With ωB97X-D3(BJ), we obtain for the reaction of VOCl3 with N2H4 to form VO(NH2NH)Cl2 and HCl in the gas phase a V-N distance (new bond in the first product) of 1.90 Å, a V-N Mayer bond order (new bond in the first product) of 1.55, a Hirshfeld charge on the V in the first product of 0.43 e, a H-Cl distance (new bond in the second product) of 1.28 Å and a H-Cl Mayer bond order (new bond in the second product) of 0.99.